First-principles data

crystal & symmetry & system & method & E$_{form}$ [eV per atom] & observed \\
\hline
Mg5VO6 & C2/m & - & HSE & -2.75 & - \\
Zr6P2O & C2/m & - & DFT-LDA & -1.48 & - \\
BaPdGe$_{3}$ & I4mm, no. 107 & - & r2SCAN+rVV10 & -0.61 & - \\
Nb$_{3}$MoSe$_{8}$ & Pm, no. 6 & - & r2SCAN+rVV10 & -0.93 & - \\
SrSeO4 & I41/a & - & r²SCAN & -1.85 & SrSeO4 (P21/c): formation enthalpy = -1143 kJ/mol, or -1.974 eV/atom (298 K) \\
Zr$_{2}$TaTe$_{6}$ & C2/m, no. 12 & - & r2SCAN+rVV10 & -0.81 & - \\
β-aluminium titanate & Cmcm, no. 63 & - & HSE & -3.16 & formation enthalpy = -629.9 kcal/mol (298 K) \\
Pa$_{2}$Ir$_{6}$B & Fm$\bar{3}$m, no. 225 & - & GGA-PBEsol & -0.78 & - \\
AgCdInS3 & Cm & - & HSE06+D3 & -0.58 & - \\
HfAsSe & Immm, no. 71 & - & r2SCAN+rVV10 & -1.23 & - \\
CaZnSn & P63mc & - & r²SCAN & -0.59 & - \\
HfV$_{3}$O$_{9}$ & P2$_{1}$/c, no. 14 & - & r2SCANh & -2.83 & - \\
Hf$_{2}$Nb$_{2}$Rh & I4/mmm, no. 139 & - & r²SCAN & -0.40 & - \\
Nd$_{3}$Au$_{3}$Bi$_{4}$ & I$\bar{4}$3d, no. 220 & - & r2SCAN+rVV10 & -0.86 & - \\
Mg$_{4}$Hf$_{12}$ON$_{15}$ & I4/mmm, no. 139 & without spin polarization & r²SCAN & -1.87 & - \\
SrRu$_{2}$O$_{6}$ & P$\bar{3}$1m, no. 162 & - & r²SCAN & -1.67 & - \\